Calculated properties

1. HfSn2SiO8 (Pmmm, orthorhombic): mBJ hole mass (harmonic mean over directions) 2.622 m_e